Computed values

r2SCAN+rVV10 predicts that benzene adsorbed on α-cristobalite SiO2(101) with 4.9 single silanols per nm² (non-dissociative adsorption, θ = 0.61 nm⁻²) has a deformation energy of the surface of 0.07 eV, a deformation energy of the adsorbate of 0.00 eV, an interaction energy of the deformed adsorbate and surface of -0.61 eV and a nonlocal dispersion term of the adsorption energy of -0.26 eV.